SevenNet-0 (machine-learned potential) predicts that cubic Cs3SO4H in P-43m, #215 has a bulk modulus B_0 of 19 GPa.
DFT (PBEsol) gives monoclinic SnPbZn2SeTe3 in Pm, #6 a bulk modulus B_0 of 39 GPa.